Computed values

amorphous HfO2 film surface with an areal OH density of 6.7/nm², reaction O-H* + HfCp(NMe2)3 → O-Hf(C5H5)(NMe2)2* + HNMe2 (HfCp(NMe2)3 = (cyclopentadienyl)tris(dimethylamido)hafnium) at a full inhibitor layer of butylamine (bound by BuNH2 + OH* → C4H10N* + H2O; 4.2 per nm²), less one molecule per cell,, supercell area of 1.19 nm² by HSE06-D3(BJ)//r²SCAN+rVV10 (remark: not checked against measurements; a surface atom is drawn up, over an unknown barrier; one patch of a glass that a learned potential made; the top may be a constrained point on the way into the layer) → transition-state energy (relative to the separated reactants) 0.60 eV, shift of the transition-state energy by the inhibitor (inhibited less uninhibited surface, each at its best site) 2.35 eV
amorphous SiO2 film surface with an areal OH density of 4.1/nm², reaction [C4H10O2Si]H* + HfCl4 → [C4H10O2Si]HfCl3* + HCl at a full inhibitor layer of butyltrihydroxysilane (bound by Si(nBu)(OH)3 + H* → SiC4H11O2* + H2O; 2.8 per nm²), less one molecule per cell,, supercell area of 1.45 nm² by HSE06-D3(BJ)//r²SCAN+rVV10 (remark: not checked against measurements; one patch of a glass that a learned potential made; the slab has a lower form) → transition-state energy (relative to the separated reactants) -0.93 eV, activation barrier (from the adsorbed state) 0.82 eV, reaction energy (from the separated reactants to the adsorbed products) -1.03 eV, reaction energy (from the separated reactants to the separated products) -0.73 eV
a-Si3N4 slab terminated by NH2 (4.3 nm⁻²) and NH (4.3 nm⁻²), reaction N-H* + Ru(tmm)(CO)3 → N-Ru(CO)3(tmm·H)* (Ru(tmm)(CO)3 = tricarbonyl(trimethylenemethane)ruthenium) at a full inhibitor layer of acetylacetone (enol) (bound by Hacac + NH2* → C5H7O2* + NH3; 3.4 per nm²), supercell area of 1.16 nm² by rev-vdW-DF2//r²SCAN+rVV10 (remark: not checked against measurements; from a constrained structure, not a true saddle; its edge-sharing tetrahedra may be unusually reactive; one patch of a glass that a learned potential made; the slab has a lower form) → transition-state energy (relative to the separated reactants) 3.61 eV, activation barrier (from the adsorbed state) 4.03 eV, shift of the transition-state energy by the inhibitor (inhibited less uninhibited surface, each at its best site) 3.22 eV
bare W(110), reaction HfI4 → HfI3* + I* at a full inhibitor layer of pyridine (bound by pyridine → C5H4N* + ½ H2; 4.7 per nm²), less one molecule per cell,, 1.48 nm² cell by rev-vdW-DF2//r²SCAN+rVV10 (remark: not checked against measurements; the inhibitors move aside, over an unknown barrier; the top may be a constrained point on the way into the layer) → transition-state energy (relative to the separated reactants) -0.76 eV, shift of the transition-state energy by the inhibitor (inhibited less uninhibited surface, each at its best site) 3.94 eV
bare ruthenium(0001), reaction [C2H5O]* + Ru(EtCp)2 → EtCp* + [C2H5O]Ru(EtCp) (Ru(EtCp)2 = bis(ethylcyclopentadienyl)ruthenium) at a full inhibitor layer of ethanol (bound by EtOH → C2H5O* + ½ H2; 5.7 per nm²), less one molecule per cell,, supercell area of 1.57 nm² by optB88-vdW//r²SCAN+rVV10 (remark: not checked against measurements; from a constrained structure, not a true saddle) → transition-state energy (relative to the separated reactants) 2.21 eV, activation barrier (from the adsorbed state) 3.08 eV
amorphous Al2O3 with 7.2 OH per nm², reaction WF6 → WF5* + F* at a full inhibitor layer of acetic acid (bound by AcOH + OH* → C2H3O2* + H2O; 5.4 per nm²), less one molecule per cell,, 1.11 nm² cell by r²SCAN+rVV10 (remark: not checked against measurements; a higher saddle may lie on the way; a surface atom is drawn up, over an unknown barrier; one patch of a glass that a learned potential made; the reference layer relaxed to a lower form; the slab has a lower form; the top may be a constrained point on the way into the layer) → transition-state energy (relative to the separated reactants) 1.94 eV, shift of the transition-state energy by the inhibitor (inhibited less uninhibited surface, each at its best site) 3.40 eV